Computed values

We ran ωB97X-D3(BJ) on gaseous FeOBr⁻ (quintet, anion of: bromooxoiron) and found that its interatomic distance d(Fe-O) is 1.660 Å, its interatomic distance d(Fe-Br) is 2.420 Å and its bond angle ∠(Br–Fe–O) is 180 °.

When the Hf_Sc defect in scandium trialuminide (Al3Sc) (space group Pm-3m, cubic) is calculated with PBEsol + defect scattering theory (remark: not checked against measurements), the dρ_0/dc (c → 0) is 1.27 μΩ cm per at.%.

We ran ωB97M-V//r²SCAN+rVV10 on HfI4 on fluorinated m-HfO2(-111), surface F density 18.3 × 10¹⁴ cm⁻² (coverage 0.76 per nm², reacted: split into HfI3 (on F) and I (on Hf), 1 Hf-I bond opened) (remark: not checked against measurements; the surface is metastable, as it has a lower form; other products may be lower) and found that its adsorption energy of the reacted state relative to the gas-phase molecule (negative if exothermic) is -1.71 eV.

We ran binary-encounter-Bethe (BEB) theory on Hartree-Fock orbitals with an ωB97M-V threshold on gaseous WHCl4 (name: tetrachlorohydridotungsten) (remark: not checked against measurements; Hartree-Fock's electronic state may differ from DFT's) and found that its Maxwell-averaged electron ionisation rate coefficient ⟨σv⟩ at Te = 2 eV is 2.8e-16 m³/s, its Maxwell-averaged electron ionisation rate coefficient ⟨σv⟩ at Te = 3 eV is 2.6e-15 m³/s, its Maxwell-averaged electron ionisation rate coefficient ⟨σv⟩ at Te = 5 eV is 1.9e-14 m³/s and its Maxwell-averaged electron ionisation rate coefficient ⟨σv⟩ at Te = 10 eV is 1.1e-13 m³/s.

We ran PBEsol on HSE06 geometries on C on O's site in wurtzite ZnO (space group P63mc) (charge 0, spin 1, about C1 symmetry) and found that its total spin-up minus spin-down population of the C atoms is 1.08 electrons, its total spin-up minus spin-down population of the O atoms is 0.46 electrons and its total spin-up minus spin-down population of the Zn atoms is 0.46 electrons.

When interstitial Si in wurtzite AlN (space group P63mc) is calculated with DD-RSH-CAM (remark: a lower state may be missing; the guest may have taken a host atom's site; this method missed its lab check), the (+4/+2) level relative to the valence band maximum is 2.85 eV and the (+4/+2) level's depth below the conduction band minimum is 3.54 eV.

We ran r2SCAN on an O atom (of a hydroxyl; neighbours Ga at 1.90 Å (which has 4 O), Zn at 1.99 Å (4 O); H at 0.966 Å; 0.97 Å from the defect) at interstitial H (charge +1; as a hydroxyl; nearest metals Ga at 2.4 Å, Zn at 2.5 Å, Zn at 2.6 Å, Zn at 3.1 Å and Ga at 3.2 Å) in amorphous indium gallium zinc oxide with an atomic ratio of In:Ga:Zn = 5:1:3 (remark: such values missed their lab check; a learned potential made the glass; includes a lasting rearrangement of the glass; the sign means little, as η is near 1) and found that its ¹⁷O quadrupolar coupling constant C_Q is 7.10 MHz and its quadrupolar asymmetry parameter ηQ is 0.97.

When the gas-phase dissociative electron attachment e⁻ + InHF2 → InHF + F⁻ is calculated with PBE0-D3(BJ)//ωB97X-D3(BJ) (remark: not checked against measurements), the thermodynamic threshold (T = 0 K) is 1.38 eV.

We ran RPBE on r²SCAN+rVV10 geometries on one Zr atom on suspended graphene containing a single C vacancy (remark: the same calculation in r2SCAN+rVV10 missed its lab check) and found that its depth of the deepest binding site below the free-atom energy (positive if bound) is 7.86 eV, its saddle-point energy for permeation relative to the free atom is -3.01 eV, its energy of the most strongly bound site measured from the adatom state on the pristine sheet is -6.47 eV and its energy at the top of the pass-through path measured from the adatom state on the pristine monolayer is -1.62 eV.

When Si on Sb's site in AlSb (space group F-43m) (charge -1, no free-carrier scattering, 1e20 defects/cm³) is calculated with HSE06 (partly with r²SCAN force constants) + T-matrix and Boltzmann transport (remark: the same calculation in r2SCAN missed its lab check on dopants that give free carriers), the average mass-only phonon-defect scattering rate at 0.5 THz is 0.035 ns⁻¹, the average mass-only phonon-defect scattering rate at 1 THz is 0.57 ns⁻¹, the average mass-only phonon-defect scattering rate at 1.5 THz is 3.4 ns⁻¹, the average mass-only phonon-defect scattering rate at 2 THz is 14 ns⁻¹ and the average mass-only phonon-defect scattering rate at 3 THz is 69 ns⁻¹.

We ran r²SCAN + a Boltzmann size-effect model on D022 Al3Hf (space group I4/mmm, tetragonal) (J ∥ [1-10] on (111), single crystal, diffuse surfaces with p = 0, Strukturbericht D0_22) (remark: not checked against measurements; its bulk resistivity comes from a calculation that missed its lab check) and found that its resistivity at 295 K for a film thickness of 5 nm is 15.8 micro-ohm cm, its resistivity at 295 K for a film thickness of 10 nm is 12.6 micro-ohm cm and its resistivity at 295 K for a film thickness of 20 nm is 10.9 micro-ohm cm.

When SiHCl3(a) → SiHCl2(a) + Cl(a) on the Ni(111) facet is calculated with r²SCAN+rVV10//rev-vdW-DF2 (remark: the same calculation in rev-vdW-DF2 missed its lab check; it probably has a faster way to split; the saddle is mainly another motion than the bond's breaking), the forward barrier Ea,fwd, referenced to the adsorbed reactant is 0.28 eV and the TS energy vs. gas-phase reactant is -0.27 eV.

We ran r2SCAN on an O atom (bonded to 2 In and 1 Ga at 1.87 to 2.11 Å) in amorphous In-Ga mixed oxide with a molar In-to-Ga ratio of 1:1 (defect-free, melt-quenched sample 4) (remark: such values missed their lab check; a learned potential made the glass) and found that its ¹⁷O quadrupolar coupling constant C_Q is 6.43 MHz and its quadrupolar asymmetry parameter ηQ is 0.32.

When cyclo[CH(SiH3)CHCHCHCH](ads) → C5H5(ads) + SiH3(ads) over Co/Si-terminated CoSi2 (110) is calculated with rev-vdW-DF2 (remark: not checked against measurements), the reaction energy for separately adsorbed reactants and products is -0.71 eV.

We ran PBEsol + defect scattering theory on Pt on Si's site in CoSi (space group P213) (remark: not checked against measurements; only the initial slope, as a whole at.% may add far less; may not be converged with the cell's size; it's magnetic in only some functionals) and found that its dρ_0/dc (c → 0) is 521 μΩ cm per at.%.

When the gas-phase reaction SiMeCl3 + HF → SiFCl3 + CH4 is calculated with ωB97M(2)//PBE0-D3(BJ) (remark: not checked against measurements; the barrier from the reactants' complex may be much higher), the ΔH‡ (298 K), one step, relative to separated reactants is 175.0 kJ mol⁻¹.